DFT results

Within hybrid DFT (HSE06), substitutional Mg on the Ga site next to substitutional Al on the Ga site in β-gallia in C2/m, no. 12 (charge 0, spin 1/2, on the Ga site with 6 O at a mean 2.00 Å and the Ga site with 6 O at a mean 2.00 Å, about C1 symmetry, nucleus: Ga with 4 O at 1.81 to 1.93 Å, 1.93 Å from the atom with the most spin) is found to have a quadrupole coupling eQVzz/h of ⁶⁹Ga of 35.2 MHz, a field-gradient asymmetry η of 0.30, a net spin on the atom (in its Voronoi cell) of -0.006 electrons, a net s spin on the atom (in its PAW sphere) of -0.004 electrons, a net p spin on the atom (in its PAW sphere) of -0.009 electrons and a net d spin on the atom (in its PAW sphere) of 0.005 electrons. Within DD-PBE0 on HSE06 geometries, Mn on Ga's site next to a vacancy of Ga in wurtzite GaN in P63mc (charge +2, spin 5/2, about Cs symmetry, nucleus: Ga with 4 N at 1.93 to 1.94 Å, 5.57 Å from the atom with the most spin, mean of 2 alike) (remark: a state with opposed spins is lower; the ground state is unsure) is found to have a quadrupole coupling eQVzz/h of ⁶⁹Ga of 11.7 MHz and a net spin on the atom (in its Voronoi cell) of -0.004 electrons. Within DD-PBE0 on HSE06 geometries, interstitial H next to substitutional Ga on the Mg site in B1 magnesia (charge -1, spin 1/2, about C3v symmetry, nucleus: Ga with 1 H at 1.61 Å, part of the defect and with the most spin) (remark: this charge is never the stable one) is found to have a quadrupole coupling eQVzz/h of ⁶⁹Ga of -52.0 MHz and a net spin on the atom (in its Voronoi cell) of 0.422 electrons. Within r2SCAN on HSE06 geometries, substitutional Ga on the In site next to substitutional Ga on the In site in bixbyite indium sesquioxide (charge +1, spin 1/2, on the In site with 6 O at a mean 2.18 Å and the In site with 6 O at a mean 2.19 Å, about C1 symmetry, nucleus: Ga with 6 O at 1.97 to 2.09 Å, part of the defect, 2.08 Å from the atom with the most spin) is found to have a quadrupole coupling eQVzz/h of ⁶⁹Ga of 12.9 MHz and a net spin on the atom (in its Voronoi cell) of -0.008 electrons.